{"formula": "anatase titanium dioxide", "case": "point defect Bi(Ti), total spin moment of 0 μB in the +1 charge state and 1 μB in the 0 charge state", "xc": "HSE06", "remark": "one charge is never the lowest (negative U); the host also self-traps holes; such energies were too low in their lab check", "vertical emission energy for radiative capture of a hole by the defect in charge state 0 [eV]": 1.89}
{"formula": "cubic Y2O3", "sg": "Ia-3", "case": "Fe on Y's site, on the Y site with 6 O neighbours at a mean 2.28 Å, net spin 5 μB at charge 0 and 4 μB at charge -1", "xc": "r2SCAN", "remark": "the host also self-traps holes; such energies were too low in their lab check", "vertical emission energy for radiative capture of a hole by the defect in charge state -1 [eV]": 1.86, "Franck-Condon photoionization energy for hole release from charge 0 [eV]": 4.00}
{"formula": "A-type lanthana", "case": "point defect C(O), spin state with total moment 1 μB for defect charge +1 and 2 μB for defect charge 0, metastable form of the defect at charge +1", "xc": "r2SCAN", "remark": "one charge is never the lowest (negative U); a lower electronic state was found; the host also self-traps holes; such energies were too low in their lab check", "vertical emission energy for radiative capture of a hole by the defect in charge state 0 [eV]": 0.53, "Franck-Condon photoionization energy for hole release from charge +1 [eV]": 1.91}
{"formula": "beta-gallium(III) oxide", "case": "point defect O(i), spin state with total moment 1 μB for defect charge -1 and 0 μB for defect charge -2, metastable form of the defect at charge -2", "xc": "HISS", "remark": "one charge is never the lowest (negative U); the host also self-traps holes; such values missed their lab check", "vertical emission energy for radiative capture of a hole by the defect in charge state -2 [eV]": 1.43}
{"formula": "zircon-type ZrSiO4", "case": "point defect v(Zr), total spin moment of 2 μB in the +2 charge state and 1 μB in the +1 charge state", "xc": "HSE06", "remark": "such energies were too low in their lab check", "vertical emission energy for radiative electron capture at charge state +2 [eV]": 4.45, "Franck-Condon photoionization energy for hole release from charge +2 [eV]": 2.01}
{"formula": "diamond cubic Si", "sg": "Fd-3m", "case": "Zn on Si's site next to Zn on Si's site, net spin 1 μB at charge -1 and 0 μB at charge -2", "xc": "DD-r²SCAN", "remark": "such values missed their lab check", "vertical emission energy for radiative electron capture at charge state -1 [eV]": 0.52, "E_abs for electron photoemission to the conduction band from q = -2 (vertical) [eV]": 0.61, "vertical emission energy for radiative capture of a hole by the defect in charge state -2 [eV]": 0.54, "Franck-Condon photoionization energy for hole release from charge -1 [eV]": 0.63}
{"formula": "Si2N2O", "sg": "Cmc21", "case": "Bi on Si's site, net spin 0 μB at charge +1 and 1 μB at charge 0", "xc": "DD-r²SCAN", "remark": "such values missed their lab check", "vertical emission energy for radiative electron capture at charge state +1 [eV]": 4.00, "E_abs for electron photoemission to the conduction band from q = 0 (vertical) [eV]": 6.64, "vertical emission energy for radiative capture of a hole by the defect in charge state 0 [eV]": 1.40, "Franck-Condon photoionization energy for hole release from charge +1 [eV]": 4.05}
{"formula": "bixbyite indium(III) oxide", "sg": "Ia-3", "case": "point defect Cd(In), In site, CN = 6 (O), d_avg = 2.19 Å, M = 2 μB (q = +1), 1 μB (q = 0)", "xc": "r2SCAN", "remark": "the same atoms are lower as another defect; such energies were too low in their lab check", "vertical emission energy for radiative electron capture at charge state +1 [eV]": 1.28}
{"formula": "cadmium telluride", "case": "point defect Mo(Cd), total spin moment of 2 μB in the +2 charge state and 3 μB in the +1 charge state", "xc": "HISS", "remark": "such values missed their lab check", "vertical emission energy for radiative electron capture at charge state +2 [eV]": 1.12, "Franck-Condon photoionization energy for hole release from charge +2 [eV]": 0.73}
{"formula": "tetragonal germania", "case": "point defect Zn(Ge), total spin moment of 3 μB in the +1 charge state and 2 μB in the 0 charge state", "xc": "DD-r²SCAN", "remark": "such values missed their lab check", "vertical emission energy for radiative electron capture at charge state +1 [eV]": 3.73, "Franck-Condon photoionization energy for hole release from charge +1 [eV]": 1.27}
{"formula": "monoclinic zirconium dioxide", "sg": "P2_1/c", "case": "point defect Cu(Zr), total spin moment of 0 μB in the -1 charge state and 1 μB in the -2 charge state", "xc": "DD-r²SCAN", "remark": "the spin is unsure; the host also self-traps holes; such values missed their lab check", "vertical emission energy for radiative capture of a hole by the defect in charge state -2 [eV]": 0.54, "Franck-Condon photoionization energy for hole release from charge -1 [eV]": 2.86}
{"formula": "IGZO", "sg": "P2/m", "case": "Al(Zn)–v(Ga) complex, ordered cations, spin moment of 1 μB in the -1 charge state and 0 μB in the -2 charge state", "xc": "HSE06", "remark": "one charge is never the lowest (negative U); the same atoms are lower as another defect; such energies were too low in their lab check", "vertical emission energy for radiative electron capture at charge state -1 [eV]": 0.34, "E_abs for electron photoemission to the conduction band from q = -2 (vertical) [eV]": 2.48, "vertical emission energy for radiative capture of a hole by the defect in charge state -2 [eV]": 0.54, "Franck-Condon photoionization energy for hole release from charge -1 [eV]": 2.68}
{"formula": "indium phosphide", "case": "point defect P(i), total spin moment of 0 μB in the +3 charge state and 1 μB in the +2 charge state", "xc": "HSE06", "remark": "one charge is never the lowest (negative U); such energies were too low in their lab check", "vertical emission energy for radiative electron capture at charge state +3 [eV]": 0.37, "Franck-Condon photoionization energy for hole release from charge +3 [eV]": 0.98}
{"formula": "cubic BAs", "sg": "F-43m", "case": "Ti on B's site, net spin 1 μB at charge 0 and 2 μB at charge -1", "xc": "r2SCAN", "remark": "such energies were too low in their lab check", "vertical emission energy for radiative electron capture at charge state 0 [eV]": 0.30, "E_abs for electron photoemission to the conduction band from q = -1 (vertical) [eV]": 0.35, "vertical emission energy for radiative capture of a hole by the defect in charge state -1 [eV]": 1.02, "Franck-Condon photoionization energy for hole release from charge 0 [eV]": 1.08}
{"formula": "cubic boron nitride", "case": "point defect Fe(B), spin state with total moment 0 μB for defect charge +1 and 1 μB for defect charge 0, metastable form of the defect at charge 0", "xc": "HSE06", "remark": "a lower electronic state was found; such energies were too low in their lab check", "vertical emission energy for radiative electron capture at charge state +1 [eV]": 3.21, "E_abs for electron photoemission to the conduction band from q = 0 (vertical) [eV]": 4.39, "vertical emission energy for radiative capture of a hole by the defect in charge state 0 [eV]": 1.40, "Franck-Condon photoionization energy for hole release from charge +1 [eV]": 2.58}
{"formula": "gallium nitride", "case": "Li(Ga)–Mg(Ga) complex, total spin moment of 2 μB in the +1 charge state and 1 μB in the 0 charge state", "xc": "HISS", "remark": "the same atoms are lower as another defect; such values missed their lab check", "vertical emission energy for radiative electron capture at charge state +1 [eV]": 1.96, "Franck-Condon photoionization energy for hole release from charge +1 [eV]": 2.10}